Calculated properties

Compound  Symmetry  Theory  Result
Zn₄PdNi₁₅  P4/mmm, tetragonal  r²SCAN  local magnetic moment on Pd 0.23 μB
PuMgF₆  Fm-3m, cubic  r²SCAN  local magnetic moment on Pu 3.50 μB
Co₃OF₅  Amm2, orthorhombic  r2SCAN+U  local magnetic moment on O 0.34 μB
RbNiFeF6  P312  r2SCAN+U  local magnetic moment on Ni -1.75 μB; local magnetic moment on Fe 4.09 μB; local magnetic moment on F 0.06 μB
In₃Ag₂Ba₈  Cmmm, orthorhombic  r²SCAN  local magnetic moment on Ag 0.05 μB
Pt₉PdNi₂  P4/mmm, tetragonal  r²SCAN  local magnetic moment on Ni 1.19 μB; local magnetic moment on Pd 0.12 μB
Ni2IrGa  P4/mmm  r²SCAN  local magnetic moment on Ni 0.50 μB; local magnetic moment on Ir 0.16 μB
RuCoPbO₆  P312, trigonal  r2SCAN+U  local magnetic moment on Co 0.06 μB; local magnetic moment on Ru 1.46 μB; local magnetic moment on O 0.13 μB